{"formula": "single In adatom at a close-packed step of fcc Co(100)", "xc": "transition-state theory on RPBE", "remark": "the same calculation in r2SCAN+rVV10 missed its lab check on barriers", "rate per path of hopping along the step's foot (25 °C) [s⁻¹]": 8e+09, "rate per path of hopping along the step's foot (100 °C) [s⁻¹]": 2.3e+10}
{"formula": "attack of H₃PO₄ on Si(OH)₃-OHf(OH)₃ (a cluster representing hafnium silicate) that breaks the Si–O bond in water", "case": "3 additional explicit water molecules, 1 M etchant, associative mechanism", "xc": "r2SCAN-D4/SMD//B3LYP-D4", "remark": "this method missed its lab check; includes the metal's uptake of water; the metal may hold too few waters; forms with a further bridge, which can be much lower, were left out", "Gibbs energy of the reactant complex relative to the separated reactants (25 °C) [kJ/mol]": -77.7, "Gibbs energy of the first transition state relative to the separated reactants (Si-O forms and H transfer, 25 °C) [kJ/mol]": -20.5, "Gibbs energy of the first intermediate relative to the separated reactants (adduct, 25 °C) [kJ/mol]": -19.9, "Gibbs energy of the second transition state relative to the separated reactants (H transfer, 25 °C) [kJ/mol]": -11.1, "Gibbs energy of the second intermediate relative to the separated reactants (adduct, 25 °C) [kJ/mol]": -11.0, "Gibbs energy of the third intermediate relative to the separated reactants (adduct, 25 °C) [kJ/mol]": -14.4}
{"formula": "(0001) face of beta-Si₃N₄ carrying 6.0 NH₂ sites and 6.0 NH sites per nm²", "case": "band of the bend of NH bonded to two Si (the 3rd highest in wavenumber of 3 such; one mode per cell) at the reacting site after the step N-H* + HfBr4 → N-HfBr3* + HBr, lateral cell size 1.5 nm²", "xc": "rev-vdW-DF2", "remark": "such values missed their lab check in r2SCAN+rVV10; the product may have lower forms", "harmonic wavenumber [cm-1]": 795}
{"formula": "hydrogen-occupied oxygen vacancy (one H) in a-In-W-Zn-O, metal atomic ratio In:W:Zn = 3:1:2", "case": "defect charge 0, H bridging Zn and In at 1.68 and 2.04 Å respectively, H to nearest O 2.61 Å", "xc": "DFT-r2SCAN", "remark": "a learned potential made the glass", "Bader charge of H [e]": -0.46}
{"formula": "W₂N", "sg": "I4₁/amd", "case": "free-standing 0.48 nm diameter [001] nanowire, 12 atoms per unit cell, composition W₈N₄, T = 300 K, transport along the wire axis", "xc": "RPBE on rescaled r2SCAN geometries", "remark": "not checked against measurements; functionals differ widely on its moments; gapped, so only thermal carriers conduct and the value is very unsure", "ballistic conductance [G₀]": 0.572, "ballistic conductance per cross-sectional area [×10¹⁵ S/m²]": 0.236, "ratio to the bulk's ballistic conductance per area": 0.327, "ratio to the bulk's conductivity (at the same constant relaxation time)": 0.111, "share of the ballistic conductance in the better-conducting spin channel [%]": 51}
{"formula": "h-BN", "sg": "P6₃/mmc", "case": "complex of C replacing N and C replacing N, at the measured lattice, charge +1, spin 1/2, about C2v symmetry, nucleus: N with 3 B at 1.42 to 1.46 Å, 2.56 Å from the atom with the most spin", "xc": "DFT-HSE06", "principal ¹⁴N hyperfine value (smallest in size) [MHz]": -1.94, "principal ¹⁴N hyperfine value (middle in size) [MHz]": -2.35, "principal ¹⁴N hyperfine value (largest in size) [MHz]": 17.9, "core-polarization part of the isotropic ¹⁴N hyperfine coupling [MHz]": -6.67}
{"formula": "OH⁻/N(CH₃)₄⁺ etching of the Ge-H bond of the GeH₂(GeH₃)-H cluster (model for Ge) in water", "case": "1 M pre-complexed etchant, +3 explicit H2O, direct reaction, no adduct formed", "xc": "ωB97M-V/SMD//B3LYP-D4", "remark": "this method missed its lab check", "Gibbs energy of the reactant complex relative to the separated reactants (25 °C) [kJ/mol]": 24.5, "Gibbs energy of the intermediate relative to the separated reactants (with the bond broken and a new group on the center, 25 °C) [kJ/mol]": 109.1, "Gibbs energy of the product complex relative to the separated reactants (25 °C) [kJ/mol]": 14.6}
{"formula": "gaseous GaMe3(thf)", "case": "name: trimethyl(tetrahydrofuran)gallium", "xc": "PBE0-D3(BJ)//ωB97X-D3(BJ)", "remark": "not checked against measurements", "vertical ionization energy [eV]": 8.49, "adiabatic ionization energy [eV]": 7.46}
{"formula": "α-Al₂O₃", "case": "complex of Mg replacing Al and Mg replacing Al, charge 0, spin 1, about Ci symmetry, nucleus: O with 4 Al at 1.87 to 2.04 Å, 2.51 Å from the atom with the most spin, mean of 2 alike", "xc": "PBEsol on HSE06 geometries", "remark": "the sign means little, as η is near 1", "quadrupole coupling eQVzz/h of ¹⁷O [MHz]": -1.00}
{"formula": "cobalt on the Al sublattice at the Σ5 (310)[001] symmetric tilt grain boundary in L1₂-ordered Al₃Sc", "case": "number of solute atoms per unit GB area = 0.95 nm⁻²", "xc": "DFT-r2SCAN", "remark": "not checked against measurements", "segregation energy from the same sort of site in bulk Al3Sc (negative if bound) (most stable site) [eV]": -1.34}
{"formula": "Mg on Hf's site near the interface of monoclinic HfO2(001) on amorphous SiO2", "case": "1.2 Å into the monoclinic HfO2 from interface 2, at a site bonded to 7 O", "xc": "DFT-HSE06", "remark": "one site in one model", "net spin moment (charge state 0) [μB]": 0.00, "length of the Mg atom's shortest bond, to O (charge state 0) [Å]": 1.914, "intrinsic atomic orbital (IAO) charge of the Mg atom (charge state 0) [e]": 1.64}
{"formula": "alpha-cristobalite SiO₂ (101) surface carrying 4.9 × 10¹⁴ single silanols/cm²", "case": "band of the skeletal bend at CH bonded to two C and Ir (mixed with the skeletal bend at Ir bonded to four C and two O; the higher in wavenumber of 2 such; one mode per cell) at the reacting site after the step O-H* + Ir(EtCp)(cod) → O-Ir(cod)* + EtCpH (cod = 1,5-cyclooctadiene), lateral cell size 1.6 nm²", "xc": "rev-vdW-DF2", "remark": "not checked against measurements; the product may have lower forms", "infrared intensity (per cell, field normal to the surface) [km/mol]": 0.3}